NiCo₂Fe₂ in No. 107 was studied in PBEsol, where its ΔEf equals 0.07 eV/atom.